Calculated properties

Crystal  Symmetry  System  Theory  Result
BSCl  P21/m  -  r2SCAN+D3(BJ)  theoretical lowest direct bandgap 2.610 eV
ordered AgGaS1.5Te0.5  #5  -0.75% biaxial strain in the (010) plane  revPBE0  theoretical lowest direct bandgap 2.623 eV; elastic strain energy 0.546 meV per atom; average of the two in-plane principal stresses (tension taken as positive) -0.485 GPa
As2BGa  #115  at 6 GPa  PBE0-1/3  theoretical lowest direct bandgap 2.509 eV
Pb3Se5Zn2  #160  +1% biaxial strain in the (0001) plane  DD-RSH-CAM  theoretical lowest direct bandgap 1.332 eV